{"formula": "lanthanum titanium silicide (LaTi₃Si₄)", "sg": "Pm, no. 6", "case": "neutral Si monovacancy (site 3 of 4), supercell size: 32 atoms, reference: pure elements", "xc": "r²SCAN", "remark": "doubtful: it includes the strain energy of another functional's geometry", "defect formation enthalpy ΔHf [eV]": 2.77}